First-principles data

Calculations on initially unpassivated, dimerized germanium (100) in the buckled p(2×2) structure, after adsorbing 1.6 hydrogen atoms per nm² (simulation cell with a 1.28 nm² cross-section parallel to the surface) with r2SCAN+rVV10 (remark: from a provisional projection) yield a mean ICOHP per H-Ge bond, added H with 1 Ge neighbors of -6.03 eV and a ⟨ICOBI⟩(H–Ge), added H, CN_Ge = 1 of 0.93.